Simulation summary

RPBE predicts that Co5Ni3Al18 (Cm) (compare: mixture) has a volume V from the Hammer–Hansen–Nørskov functional (RPBE) of 14.25 Å³ per atom and an energy of formation E_f at the RPBE level of -0.459 eV per atom.
RPBE predicts that LaSnBi (Cmcm, #63) (compare: elements) has a volume V from the Hammer–Hansen–Nørskov functional (RPBE) of 32.57 Å³ per atom and an energy of formation E_f at the RPBE level of -0.706 eV per atom.